Calculated properties

With r2SCAN, we obtain for Ti₃Fe₄P₄ (Immm, #71) a states at the Fermi level of 0.57 per eV per atom.